* methyl-terminated amorphous SiO₂ with residual OH (2.8 Si-CH₃ and 1.4 OH per nm²), a model of SiOCH, reaction [C4H6O2]H* + RuO4 → [C4H6O2]ORuO2(OH)* at a full inhibitor layer of butanoic acid (bound by nPrCOOH + OH* → C4H7O2* + H2O; 0.7 per nm²), cell footprint 1.45 nm², gas pressure set to 10 Pa: transition-state theory on rev-vdW-DF2//r2SCAN+rVV10 (remark: not checked against measurements; one patch of a glass that a learned potential made; the product can fall back, so it assumes a further step that takes 1 s; the slab may have a lower form; with estimated vibrations) log10 of the net rate per site in s⁻¹, ignoring competing reactions (150 °C) -6.7, log10 of the net rate per site in s⁻¹, ignoring competing reactions (250 °C) -6.9, log10 of the net rate per site in s⁻¹, ignoring competing reactions (350 °C) -7.8